[r2SCAN] Pd3 Sr4 Zn1 (Pmm2): interband contribution to ε2 at 3 eV = 7.0, interband contribution to ε2 at 5 eV = 2.9
[r2SCAN] Cu1 Hf3 Rh4 (Pmmm): interband contribution to ε2 at 0.5 eV = 23, interband contribution to ε2 at 0.75 eV = 25, interband contribution to ε2 at 1 eV = 26, interband contribution to ε2 at 1.25 eV = 23, interband contribution to ε2 at 1.5 eV = 20, interband contribution to ε2 at 2 eV = 21
[r2SCAN] Au3 Cu8 Sc1 (P3m1): interband contribution to ε2 at 3 eV = 12, interband contribution to ε2 at 5 eV = 5.5
[r2SCAN] CaNi2Zn9 (I41/amd): interband contribution to ε2 at 0.5 eV = 146, interband contribution to ε2 at 0.75 eV = 70, interband contribution to ε2 at 1 eV = 36, interband contribution to ε2 at 1.25 eV = 26, interband contribution to ε2 at 1.5 eV = 24, interband contribution to ε2 at 2 eV = 21
[r2SCAN] Pd5 Pt1 Y2 (Pbam): interband contribution to ε2 at 3 eV = 21, interband contribution to ε2 at 5 eV = 10
[r2SCAN] Ca2 Ga1 Zn6 (P3̄m1): interband contribution to ε2 at 0.5 eV = 89, interband contribution to ε2 at 0.75 eV = 74, interband contribution to ε2 at 1 eV = 53, interband contribution to ε2 at 1.25 eV = 47, interband contribution to ε2 at 1.5 eV = 34, interband contribution to ε2 at 2 eV = 15
[r2SCAN] P1 Ta1 Zr1 (Pnma): interband contribution to ε2 at 3 eV = 15, interband contribution to ε2 at 5 eV = 12
[r2SCAN] Ag5 Ba6 Pd1 (Cmmm): interband contribution to ε2 at 3 eV = 10, interband contribution to ε2 at 5 eV = 4.5
[r2SCAN] Sc3Se4 (C2/m): interband contribution to ε2 at 3 eV = 8.0, interband contribution to ε2 at 5 eV = 8.3
[r2SCAN] Ta5WMn4 (P4/mmm): interband contribution to ε2 at 3 eV = 26, interband contribution to ε2 at 5 eV = 17
[r2SCAN] Ca2 O1 Sn1 Sr1 (P4/mmm): interband contribution to ε2 at 0.5 eV = 6.7, interband contribution to ε2 at 0.75 eV = 6.7, interband contribution to ε2 at 1 eV = 6.8, interband contribution to ε2 at 1.25 eV = 7.1, interband contribution to ε2 at 1.5 eV = 7.6, interband contribution to ε2 at 2 eV = 8.2
[r2SCAN] Y4PdAl12 (Im-3m): interband contribution to ε2 at 3 eV = 19, interband contribution to ε2 at 5 eV = 8.2
[r2SCAN] Ag2 La1 Pd1 (Cmcm): interband contribution to ε2 at 3 eV = 10, interband contribution to ε2 at 5 eV = 6.7
[r2SCAN] Sc2Cu3Al (P63/mmc): interband contribution to ε2 at 0.5 eV = 67, interband contribution to ε2 at 0.75 eV = 53, interband contribution to ε2 at 1 eV = 39, interband contribution to ε2 at 1.25 eV = 25, interband contribution to ε2 at 1.5 eV = 28, interband contribution to ε2 at 2 eV = 16
[r2SCAN] Ti4Nb3Bi (P4/mmm): interband contribution to ε2 at 0.5 eV = 98, interband contribution to ε2 at 0.75 eV = 69, interband contribution to ε2 at 1 eV = 50, interband contribution to ε2 at 1.25 eV = 39, interband contribution to ε2 at 1.5 eV = 35, interband contribution to ε2 at 2 eV = 22
[r2SCAN] Au1 Ba1 Ga2 Si1 (Imm2): interband contribution to ε2 at 3 eV = 16, interband contribution to ε2 at 5 eV = 6.7